crystal  space group  case  functional  remark  heat of formation [eV atom⁻¹]
NbSnTe4  -  2D sheet  WC  doubtful: it includes the strain energy of another functional's geometry  -0.19
TaMoN2  #187  -  SevenNet-0 (machine-learned potential)  doubtful: it relaxed to a cell whose proportions differ from the given one's by over 8%  -0.67